Computed values

Hf2Mg3Ni3Zr [Amm2] by r2SCAN+rVV10 => formation energy -0.15 eV per atom
Ge4NiRu [Fmmm], V_Ru^× center, 24-atom cell, from the pure elements by r2SCAN => formation energy 1.62 eV